Simulation summary

[r²SCAN] NiSi (Pnma), interstitial P, most stable site, P takes a site of Si and pushes that atom out, P next to 5 Ni and 2 Si, one Si atom moved from its own site to a site of Ni, host Ni displaced off the lattice sites, P taken from P2 gas (remark: not checked against measurements; the lowest interstitial has a host atom off its site, which may take a high barrier to reach; in the undisturbed crystal it would dissolve less, bind to vacancies much more strongly and perhaps move faster): heat of solution without zero-point correction = 1.80 eV, ZPE-corrected solution energy = 1.84 eV
[HSE06 on r2SCAN+rVV10 geometries] anion-doped polar o-ZrO2 with 1.56% of the anion sites occupied by C and 1.56% of the O sites vacant as charge compensation, stress-free Zr32CO62 supercell, lowest-barrier unconstrained polarization reversal pathway found in 32 f.u.: computed band gap (at the transition state) = 4.0 eV
[ωB97M-V//ωB97X-D3(BJ)] gaseous P(NH2)(OtBu)2, name: aminobis(tert-butoxy)phosphine (remark: not checked against measurements; the ion is at best metastable): adiabatic electron affinity (anion is a weakly bound complex of fragments) = -0.25 eV
[PBEsol on r2SCAN+rVV10 geometries] freestanding ZrO2 membrane with (001) faces and 6 cation layers, derived from the polar oIII polymorph (Pca2_1), P along [001], 1×2 supercell, 2 each of OH⁻ on the (+) polar surface and H⁺ on the (−) polar surface, Zr-site doping with 1 Ba plus 1 O vacancy per 53 Å² supercell, Ba in cation layer 1 counted from the (−) surface (remark: the same calculation in r2SCAN+rVV10 missed its lab check; includes a lasting rearrangement of the host): Ba segregation energy, middle-of-film reference, negative if energetically favored = -2.218 eV per Ba
[r2SCAN ΔSCF on HSE06 geometries] SiO2 on the polar planes of SiC (4H polytype), Si atom (bonded to 1 N at 1.78 Å and 3 C at 1.91 to 1.94 Å; bonded to the added N; 1.3 Å into the 4H-SiC from the interface at the C face (000-1) of 4H-SiC) at a C dangling bond (backed by three Si) with N in place of the C (charge 0; 0.9 Å into the 4H-SiC from the interface at the C face (000-1) of 4H-SiC) in a stack (remark: atoms' shifts narrowly missed their lab check; one small model of the interface; the frozen core made Si's shifts 12% too large in test molecules): shift in the silicon 2p core-electron binding energy from its mean inside the pristine 4H-SiC = 0.77 eV
[HSE06-D3(BJ)//r2SCAN+rVV10] C(001)-(2×1):H, reaction SiH3(g) + H* → SiH4(g) (abstraction by a radical) at a surface C atom, 1.01 nm² simulation cell (remark: r2SCAN+rVV10 missed its lab check on barriers): transition-state energy relative to the adsorbed state = 0.77 eV, apparent activation energy (TS relative to the separated reactants) = 0.55 eV, reverse barrier height with respect to the products in their adsorbed state = 0.17 eV, maximum uphill energy along the full pathway through desorption, from any state to any later one = 0.88 eV
[r²SCAN] Ga-Zn-O in the amorphous phase (Ga:Zn at. ratio 1:1), Zn atom (bonded to 4 O; 2.51 Å from the defect) at an O vacancy (charge +2; the missing O was bonded to 2 Ga and 1 Zn; nearest metals Ga at 1.8 Å, Zn at 2.5 Å, Ga at 2.6 Å, Ga at 2.7 Å and Ga at 3.4 Å) (remark: not checked against measurements; a learned potential made the glass; includes a lasting rearrangement of the glass; without the cell's charged background, about 0.2 eV higher per unit of positive charge; with the core hole its sign may differ): initial-state Zn 1s core-level shift (CLS) from the mean Zn binding energy in the defect-free film = 0.12 eV, initial-state contribution to the Zn 1s binding energy shift, referenced to the same atom with no defect present = 0.35 eV
[PBEsol on r2SCAN+rVV10 geometries] shorted capacitor of wurtzite AlN (0001) on Pt(111) and under Ti-ended TiN(111), 8 cation planes thick, fcc Pt and rock-salt TiN strained to fit the film, abrupt single-domain model (remark: not checked against measurements; an electrode reconstructed): interface-averaged electron Schottky barrier in the up-polarized state minus that in the down-polarized state = 0.14 eV, E_up − E_down per unit area = 3.16 J m-2
[r2SCAN+SOC + Boltzmann transport with a constant mean free path] Mg3Pt (P6_3cm), r2SCAN-relaxed structure (remark: the same calculation in r2SCAN missed its lab check; may not be converged): low-field ordinary Hall constant at 295 K for a field applied along the a direction (positive if hole-like) = 0.467 ×10⁻¹⁰ m³/C, low-field ordinary Hall coefficient R_H at 295 K for B ∥ c = -0.340 ×10⁻¹⁰ m³/C, ordinary R_H at 295 K (low-field limit, directional average, negative if electron-like) = 0.198 ×10⁻¹⁰ m³/C
[PBEsol on HSE06 geometries] wurtzite aluminum nitride, complex of Ge on the Al site and Zn on the Al site, charge -1, spin 1/2, about C1 symmetry, nucleus: Al with 4 N at 1.84 to 1.90 Å, 3.21 Å from the atom with the most spin (remark: this charge is never the stable one; the isotropic part lacks core polarization): ²⁷Al isotropic hyperfine coupling constant = 23.8 MHz, axial part b of the aluminum-27 hyperfine interaction (A∥ = A_iso + 2b) = 1.79 MHz
[ωB97M-V/SMD//B3LYP-D4] cleavage of the W–O bond by aqueous Cl⁻ in the WO2(OH)-OWO2OH cluster model of WO3, 3 extra explicit H2O, [etchant] = 1 M, incoming ligand coordinates to the metal first (remark: this method missed its lab check; rough, as its top isn't a saddle; the metal has fewer neighbors than in many solids, so may react far more easily than its film; the metal may hold too few waters; ωB97M-V's barriers on metals are below measured ones; forms with a further bridge, which can be much lower, were left out): Gibbs free energy barrier at 25 °C (largest rise from the reactants or any preceding minimum) = 43.0 kJ mol⁻¹, log10(k_Eyring/s⁻¹) per bond at 25 °C with 1 mol/L etchant = 5.3
[rev-vdW-DF2] cluster of 6 Sn atoms on a MoSe2 monolayer, minimum-energy configuration found, non-reacted with the surface (remark: the same calculation in r2SCAN+rVV10 missed its lab check; the program warned about an electronic state): E_b/n relative to isolated gas-phase atoms (positive = bound) = 2.77 eV
[r2SCAN+rVV10] initially bare anatase TiO2(001), after replacing 7.0 O per nm² by 2 Br each, 1.28 nm² cell (remark: a rebuilt layer, which a real surface needn't reach; from a provisional projection; the starting surface has a lower form): mean Br-Ti ICOHP for added Br bonded to 1 Ti = -4.36 eV, mean BO(Br–Ti) by ICOBI, added Br bonded to 1 Ti = 1.07
[r²SCAN] In-Zn-O in the amorphous phase (In:Zn at. ratio 1:5), O atom (neighbours Zn at 2.07 Å (which has 3 O), Zn at 2.11 Å (5 O), Zn at 2.11 Å (4 O), Zn at 2.14 Å (4 O), In at 2.24 Å (6 O); 2.58 Å from the defect) at an O vacancy (charge 0; the missing O was bonded to 4 Zn; nearest metals Zn at 1.7 Å, Zn at 1.7 Å, Zn at 1.8 Å, Zn at 2.4 Å and Zn at 3.2 Å) (remark: not checked against measurements; a learned potential made the glass; with the core hole its sign may differ): initial-state O 1s core-level shift (CLS) from the mean O binding energy in the defect-free film = 0.05 eV, initial-state contribution to the O 1s binding energy shift, referenced to the same atom with no defect present = 0.28 eV
[r²SCAN] In-Ga-O in the amorphous phase (In:Ga at. ratio 1:2), Ga atom (bonded to 6 O; to 5 O without the defect; 2.49 Å from the defect) at interstitial H (charge -1; as a hydroxyl; nearest metals Ga at 2.5 Å, Ga at 2.5 Å, Ga at 2.5 Å, Ga at 2.6 Å and In at 2.8 Å) (remark: such values missed their lab check; a learned potential made the glass; metals trap two of the electrons, and in HSE06 such forms are almost never as stable as charge +1; includes a lasting rearrangement of the glass): C_Q(⁷¹Ga) = -19.2 MHz, electric field gradient asymmetry parameter = 0.81
[PBE0-D3(BJ)//ωB97X-D3(BJ)] gas-phase conversion of Pt(CH3)(NH2)(CO)2 to Pt(NH2)2(CO)2 via protonolysis by NH3 with release of CH4 (remark: the same calculation in ωB97M-V missed its lab check on activation energies): enthalpy of activation at 298 K (singlet pathway, from separated reactants) = 195.3 kJ mol⁻¹
[r2SCAN on r2SCAN+rVV10 geometries] hydroxylated hexagonal La2O3(0001) surface at a coverage of 10.0 OH nm⁻², C atom (in C4H10AlO; bonded to H, O and 2 C) of the adsorbed product of the step O-H* + AlMe2(OiPr) → O-AlMe(OiPr)* + CH4, areal coverage of 0.83 per square nanometer (remark: one of several forms of this termination; the surface is metastable, as it has a lower form; the product may have lower forms): ground-state QTAIM charge of C = 0.59 e
[r2SCAN with HSE06 band edges + a polaron self-interaction correction] cubic dysprosium oxide, K on the Dy site, Wyckoff 8a site, 6-fold coordinated by O, mean neighbour distance 2.28 Å (remark: the host's gap may be too narrow; 4f levels left out): (−/2−) CTL above the VBM = 1.47 eV, (−/2−) CTL below the CBM = 3.99 eV
[r2SCAN with a full core hole] a-InGaZnO (In:Ga:Zn = 1:1:2), O atom (neighbours Zn at 1.89 Å (which has 4 O), Zn at 1.96 Å (4 O), In at 2.14 Å (5 O); 2.31 Å from the defect) at an O vacancy (charge +2; the missing O was bonded to 2 In and 2 Zn; nearest metals Zn at 2.3 Å, In at 2.3 Å, In at 2.3 Å, Zn at 2.8 Å and Zn at 3.2 Å), broadened by 1 eV, energy scale aligned to the experimental peak of ZnO (remark: such values missed their lab check; a learned potential made the glass): rising-edge energy at 0.25 Mb in the O K-edge absorption spectrum = 531.17 eV, center of gravity of the O K-edge absorption from 528 to 548 eV = 538.60 eV, energy position of peak 1 of 4 in the O K-edge X-ray absorption near-edge structure = 533.0 eV, hν at the 2nd of 4 O K-edge absorption maxima = 535.3 eV, O K-edge XAS peak energy E_peak (3rd of 4) = 540.1 eV, energy of the 4th of 4 peaks in the oxygen K-edge X-ray absorption spectrum = 544.2 eV
[HSE06] Al7BN8 (Cm), Pb on the B site, chemically ordered alloy (remark: spin-orbit coupling matters here, and is left out; a charge may not be stable; the host's gap may be too narrow; this method missed its lab check): (+/0) CTL above the VBM = 2.80 eV, donor ionization energy (+/0) = 2.25 eV, acceptor ionization energy (0/−) = 2.83 eV, (0/−) CTL below the CBM = 2.22 eV
[r2SCAN+rVV10] (Zn, Zr) co-doped layered hexagonal AlN with 16.7% Zn and 16.7% Zr on the cation sites, layers held flat, in-plane cell vectors of the wurtzite phase's (0001) plane scaled by -2% biaxial strain, one special quasi-random Al32Zn8Zr8N48 cell (remark: not checked against measurements): ΔE vs. wurtzite film = 444.8 meV per formula unit
[rev-vdW-DF2] CF_ads on rhodium (100): Bader net charge Q_ads = -0.43 e, work-function difference between the surface with and without the adsorbate, one adsorbate per 1.16 nm² = 0.14 eV, highest harmonic wavenumber of the adsorbate = 977 cm⁻¹
[r²SCAN] Al3Sc (scandium trialuminide) (Pm-3m), Cu3Au-type structure, (111) biaxial tension, in-plane strains equal, out-of-plane direction relaxed (remark: past the first instability in r2SCAN): mean in-plane Cauchy stress at a biaxial strain of 12% = 13.4 GPa, mean in-plane Cauchy stress at a biaxial strain of 14% = 13.9 GPa, mean in-plane Cauchy stress at a biaxial strain of 16% = 14.1 GPa, mean in-plane Cauchy stress at a biaxial strain of 18% = 14.3 GPa, mean in-plane Cauchy stress at a biaxial strain of 20% = 14.4 GPa, mean in-plane Cauchy stress at a biaxial strain of 22% = 14.4 GPa
[RPBE//rev-vdW-DF2] Si3H8 adsorbed on a silicon-terminated Mo3Si(110) slab precovered with 8.9 chlorine atoms per nm², periodic surface cell of 1.35 square nanometres (remark: the same calculation in rev-vdW-DF2 missed its lab check on clean surfaces): adsorption energy (negative values indicate binding) = 0.18 eV
[ωB97M-V//ωB97X-D3(BJ)] the gas-phase dissociation TeCl(NHtBu)⁻ → Te(NHtBu) + Cl⁻ (remark: not checked against measurements): energy of dissociation at 0 K = 0.64 eV
[binary-encounter-Bethe (BEB) theory on G0W0 levels//ωB97X-D3(BJ)] gaseous CdI, name: cadmium monoiodide (remark: not checked against measurements): σ_ion (total, electron impact, 10 eV) = 0.587 Å², σ_ion (total, electron impact, 12 eV) = 2.00 Å², σ_ion (total, electron impact, 15 eV) = 3.98 Å², σ_ion (total, electron impact, 20 eV) = 6.28 Å², σ_ion (total, electron impact, 30 eV) = 9.17 Å², σ_ion (total, electron impact, 50 eV) = 10.7 Å²
[optB86b-vdW on r2SCAN geometries] Ti2CN (I4_1/amd), In on the C site, chemically ordered alloy (remark: not checked against measurements): solution energy of In relative to bulk In and diamond = 8.24 eV
[LC-ωPBE] nitrided SiO2 on Si(001), Si dangling bond (backed by three Si, a centre of the Pb family) near the interface, 1.0 Å into the Si from interface 1, total charge 0, reaction: Si• + H2 → Si-H + H (remark: one path at one site in one model; the same calculation in HSE06 missed its lab check): reaction energy at infinite separation of reactants and products = 1.20 eV
[DD-PBE0 on HSE06 geometries] monoclinic hafnium oxide, complex of Ba on the Hf site and a vacant O site, charge -1, spin 1/2, on the O site with 3 Hf at a mean 2.08 Å, about C1 symmetry, nucleus: Hf with 7 O at 2.03 to 2.26 Å, 3.5 Å from the atom with the most spin (remark: hardly checked against measurements for such a metal; the orbital term is left out, and may be large; the isotropic part lacks core polarization): ¹⁷⁷Hf isotropic hyperfine parameter a_iso = 18.3 MHz, dipolar ¹⁷⁷Hf hyperfine coupling constant T (A∥ = a_iso + 2T) = 0.75 MHz
[ωB97M-V/C-PCM//B3LYP-D4] Sn–O bond rupture of the Sn(OH)3–OIn(OH)2(H2O) cluster by water-solvated OH⁻ (model for oxides of In, Ga, Zn or Sn, as in IGZO or ITO), 3 extra explicit H2O, [etchant] = 1 M, hydrolysis pathway (remark: this method missed its lab check; the change with temperature is unreliable; the metal has fewer neighbors than in many solids, so may react far more easily than its film; the metal may hold too few waters; ωB97M-V's barriers on metals are below measured ones; forms with a further bridge, which can be much lower, were left out): log10(k_Eyring/s⁻¹) per bond at 80 °C with 1 mol/L etchant = 5.3
[ωB97X-D3(BJ)] gaseous Mg(NHMe)(NEtMe), name: (ethylmethylamido)(methylamido)magnesium: zero-point vibrational energy = 4.441 eV
[HSE06 (relaxed in HSE06)] interstitial O2 in a-InGaZnO with In:Ga:Zn = 1:4:1, averaged over sites adjacent to voids, E_F at the CBM, relative to O2 gas (remark: a learned potential made the glass; not checked against measurements, and a related check on crystals missed; without dispersion): formation energy at charge 0 = 1.22 eV, formation energy at charge -1 = 0.36 eV, formation energy at charge -2 = -0.38 eV